SnGeSe2 (P21/m), sheet, 2 layers | HSE06@PBE | computed bandgap energy: 1.1 eV
Sc₃YSi₆N₈O₆ (Cm) | DFT (LDA) | electron band mass: 1.08 m_0
NiCo (Fd3̄m), (001) surface, slab thickness = 3.5 Å | DFT-PBEsol | γ_surf: 2.8 J m⁻²
B1 zirconium nitride, (110) surface, slab thickness = 4.8 Å | DFT (LDA) | γ_surf: 3.2 J m⁻²